DFT results

bare (111) face of copper, reaction Hf(OtBu)4 → Hf(OtBu)3* + OtBu* (Hf(OtBu)4 = tetrakis(tert-butoxo)hafnium) at a full inhibitor layer of aniline (bound by aniline → C6H6N* + ½ H2; 5.4 per nm²), less one molecule per cell,, lateral cell area: 1.48 nm²; optB88-vdW//r2SCAN+rVV10 (remark: not checked against measurements; a surface atom is drawn up, over an unknown barrier; from a constrained structure, not a true saddle; the inhibitors move aside, over an unknown barrier); E$_{TS}$ − E(separated reactants) 2.94 eV; E$_{a}$ from the adsorbed state 4.11 eV; ΔE$_{TS}$ = E$_{TS}$(with inhibitor) − E$_{TS}$(without inhibitor), best site on each surface 3.70 eV
2×2-reconstructed GaN(0001) surface with N adatoms and H coverage, neutral Be atom on Ga's site, 1.05 nm² slab cell; RPBE//r2SCAN+rVV10 (remark: r2SCAN+rVV10 missed its lab check; may include the trapping of the dopant's carrier; the polar slab has an unscreened field); segregation energy from the fifth atomic layer to the top atomic layer (a covered site) (negative if favourable) 0.23 eV
Ni2Si (space group Pnma), (111) surface, outer planes as cut: Si/Ni/Ni/Ni at depths of 0.0/0.6/0.7/0.9 Å, axes: 5.0 × 3.7 × 7.0 Å; optB88-vdW//rev-vdW-DF2 (remark: not checked against measurements); γ$_{surf}$ (at mid-range chemical potentials) 2.4 J m⁻²
gas-phase dissociative electron capture by Ga(O$_{2}$CH)$_{3}$ to give O$_{2}$CH and the rearranged Ga(O$_{2}$CH)$_{2}$⁻ anion; B2GP-PLYP-D3(BJ)//ωB97X-D3(BJ) (remark: not checked against measurements); thermochemical threshold E$_{th}$(0 K) 2.15 eV
the reaction CH2CHCHCH2* → CH2CHCCH2* + H* on Ir(211); rev-vdW-DF2; stretched C-H bond length in the TS geometry (bond breaking) 1.46 angstrom; ν‡ (magnitude of the imaginary frequency, fixed slab) 735 cm-1; total net Bader charge of the adsorbed species in the TS geometry -0.17 e; ZPE difference between transition state and initial state -0.12 eV
amorphous In-Ga-Zn-O (In:Ga:Zn = 2:1:1), O atom (bonded to 2 In, 1 Ga and 1 Zn; 2.90 Å from the defect) at an O vacancy (charge 0; the missing O was bonded to 2 In and 1 Ga; nearest metals Ga at 1.6 Å, In at 1.9 Å, In at 2.6 Å, Zn at 2.7 Å and Zn at 2.9 Å); LAK on r2SCAN geometries (remark: such values missed their lab check; a learned potential made the glass); nuclear quadrupole coupling constant C_Q of ¹⁷O 3.56 MHz
the reaction PH2* → PH* + H* on Al-terminated θ-CuAl2(001); harmonic transition-state theory on RPBE//rev-vdW-DF2; log10 of the forward rate constant in s⁻¹ at 200 °C 7.9; log10 of the forward rate constant in s⁻¹ at 300 °C 8.7; log10 of the forward rate constant in s⁻¹ at 400 °C 9.3; log10(k$_{rev}$/s⁻¹) at 300 °C, per site at unit coverages 4.9
wurtzite AlN co-doped with B (8.33% of cation sites) and Gd (8.33% of cation sites), no applied stress, one SQS realization with cell contents Al$_{40}$B$_{4}$Gd$_{4}$N$_{48}$; r2SCAN+rVV10 (remark: the same calculation in HSE06 missed its lab check; 4f levels left out); theoretical E$_{gap}$ (counting any defect levels) 3.8 eV
ordered Hf$_{0.5}$Zr$_{0.5}$O$_{2}$ (space group Pc), hydrogen interstitial neighboring a zirconium vacancy, polar orthorhombic phase, Hf and Zr in alternate (001) planes, charge -1, C1 symmetry, atom: the defect's H, with 1 O as neighbours; r2SCAN; H···A distance (A = nearest acceptor faced by O–H, here O) 2.08 angstrom; D···A distance (O–H···O, nearest acceptor faced by the bond) 2.87 angstrom; donor–hydrogen–acceptor angle for O–H and the nearest acceptor it faces (O) 137 °
CF$_{3}$ adsorbed on the hydroxylated (0001) surface of α-Al$_{2}$O$_{3}$, with 15.3 bridging OH groups per nm², intact molecule, surface coverage 0.73 nm^-2; ωB97M-V//r2SCAN+rVV10 (remark: not checked against measurements); electronic adsorption energy ΔE$_{ads}$, exothermic negative -0.28 eV
formation of [MoO$_{2}$F$_{3}$(OH)]²⁻(aq) and H⁺(aq) from [MoO$_{2}$F$_{3}$(H$_{2}$O)]⁻(aq); ωB97M-V/C-PCM//B3LYP-D4 with no outer waters and a literature proton hydration energy (remark: the same calculation in ωB97M-V/SMD missed its lab check); pKa (25 °C) 10.9
bare W(110), reaction HfCp(NMe2)3 → C11H22HfN3* + H* (by C-H scission; HfCp(NMe2)3 = (cyclopentadienyl)tris(dimethylamido)hafnium) at a full inhibitor layer of N,N-dimethylaniline (bound by PhNMe2 → C8H10N* + ½ H2; 2.0 per nm²), 1.48 nm² cell, gas at 10 Pa; transition-state theory on rev-vdW-DF2//r2SCAN+rVV10 (remark: not checked against measurements; a product has no bond to the surface, and might desorb; with estimated vibrations); log10 of the backward rate constant (s⁻¹) at 250 °C 5.6
RhAl (space group Pm$\bar{3}$m), freestanding (110) thin film (t = 0.21 nm), 1 atom thick, at 300 K, current in the [001] direction; r2SCAN (remark: not checked against measurements; magnetic here, unlike the bulk, perhaps spuriously); width-normalised ballistic conductance for a chemical potential shift of -0.2 eV 2.81 G₀/nm; width-normalised ballistic conductance for a chemical potential shift of -0.1 eV 2.60 G₀/nm; width-normalised ballistic conductance for a chemical potential shift of +0.1 eV 3.15 G₀/nm; width-normalised ballistic conductance for a chemical potential shift of +0.2 eV 3.24 G₀/nm
titanium at the [1$\bar{1}$0] tilt Σ3 (111) symmetric coincidence-site-lattice grain boundary in BCC Mo, Γ = 1/0.69 atoms/nm²; r2SCAN (remark: this method missed its lab check); lowest segregation energy, referenced to a substitutional site in bulk Mo (negative values favour segregation) 0.12 eV
gaseous As(NH2)3; PBE0-D3(BJ); r$_{min}$(As–N), centre to ligand 1.843 angstrom; maximum As-N distance between the central atom and its ligands 1.856 angstrom; q$_{IAO}$ of the central As 0.95 e; net Bader charge on the As center 1.50 e
ZnInGaO$_{4}$ (space group R3m), arsenic-for-gallium substitution, modeled as ordered, uncharged defects at 1E20/cm³; r2SCAN + T-matrix and Boltzmann transport (remark: this method missed its lab check; the real, disordered material conducts heat much less well; rough, as an atom is too loosely held to be harmonic); average phonon-defect scattering rate at 0.5 THz 0.078 ns⁻¹; average phonon-defect scattering rate at 1 THz 1.9 ns⁻¹; average phonon-defect scattering rate at 1.5 THz 33 ns⁻¹; average phonon-defect scattering rate at 2 THz 160 ns⁻¹; average phonon-defect scattering rate at 3 THz 68 ns⁻¹; average phonon-defect scattering rate at 4 THz 59 ns⁻¹
gaseous BCl2(StBu); PBE0-D3(BJ); B-Cl bond length (central atom to ligand) 1.753 angstrom; B-S bond length (central atom to ligand) 1.774 angstrom; q$_{IAO}$ of the central B 0.01 e; net Bader charge on the B center 1.93 e
SiH$_{2}$F(ads) → SiHF(ads) + H(ads) on Si-terminated RhSi(011) (MnP type, axes b < a < c); harmonic transition-state theory on RPBE//rev-vdW-DF2 (remark: the saddle is mainly another motion than the bond's breaking); log10 of the forward rate constant in s⁻¹ at 200 °C 11.4; log10 of the forward rate constant in s⁻¹ at 300 °C 11.7; log10 of the forward rate constant in s⁻¹ at 400 °C 11.9; log10(k$_{rev}$/s⁻¹) at 300 °C, per site at unit coverages 9.9
water attack on cluster-modeled SiO$_{2}$ (Si(OSiH$_{3}$)(OH)$_{2}$-OSiH$_{3}$) with Si-O bond rupture in aqueous solution, pure water, 3 explicit water molecules added, associative alternative to the lowest pathway identified; PBE0-D3(BJ)/SMD//B3LYP-D4 (remark: this method missed its lab check); maximum Gibbs energy rise from the reactants or any minimum to a later transition state at 25 °C 87.9 kJ/mol
amorphous HfO$_{2}$ (6.7 OH per nm²) that has undergone O-H* + MoO$_{2}$Cl$_{2}$ → O-MoO$_{2}$Cl* + HCl, reaction MoO2Cl* + H2 → MoHOCl(OH)*, A = 1.19 nm², P = 10 Pa; transition-state theory on ωB97M-V//r2SCAN+rVV10 (remark: not checked against measurements; a lower path may exist; one patch of a glass that a learned potential made; with estimated vibrations); log10 of the rate constant from the adsorbed state in s⁻¹ at 250 °C -4.3
[Ni(H$_{2}$PO$_{4}$)(H$_{2}$O)$_{5}$]⁺(aq) = [Ni(HPO$_{4}$)(H$_{2}$O)$_{5}$](aq) + H⁺(aq), ligand, in any protonation state: phosphate; LC-ωPBE-D3(BJ)/SMD//B3LYP-D4 with no outer waters and a literature proton hydration energy (remark: the same calculation in ωB97M-V/SMD missed its lab check; the method's mean absolute error on like measurements is 4.1 log units); pKa (25 °C) 5.3
alpha-quartz SiO$_{2}$ (space group P3$_{2}$21), carbon-for-silicon substitution neighboring a carbon-for-oxygen substitution, charge 0, C1 symmetry, atom: the defect's C nearest to C, with 1 C, 1 O and 1 Si as neighbours; r2SCAN; on-site force constant along the stiffest axis (all other atoms fixed) 62.7 eV/Å²; on-site IFC (intermediate axis, other atoms fixed) 41.2 eV/Å²; on-site force constant along the softest direction (all other atoms fixed) 9.02 eV/Å²
Sr-doped, O-deficient tetragonal Hf$_{0.25}$Zr$_{0.75}$O$_{2}$ (P42/nmc) with Sr on 3.12% of cation sites and compensating vacancies on 1.56% of O sites, no applied stress, one SQS realization with cell contents Zr$_{24}$Hf$_{7}$SrO$_{63}$; r2SCAN (remark: not checked against measurements; the tetragonal cell is distorted, and is tetragonal only on average); shortest axis of the pseudocubic unit cell 5.110 angstrom; middle pseudocubic lattice parameter 5.112 angstrom; longest pseudocubic lattice constant 5.203 angstrom
amorphous In-Ga-Zn oxide (In:Ga:Zn = 1:1:2), In atom (bonded to 5 O and 1 H; to 6 O without the defect; 1.88 Å from the defect) at interstitial H (charge -1; as H on metal; nearest metals Ga at 1.7 Å, In at 1.9 Å, Zn at 2.7 Å, In at 3.1 Å and Zn at 3.2 Å); r2SCAN (remark: such values missed their lab check, which had only other elements; a learned potential made the glass; usually not the lowest form at this charge); ¹¹⁵In quadrupolar coupling constant C_Q -215 MHz; quadrupole asymmetry parameter η 0.48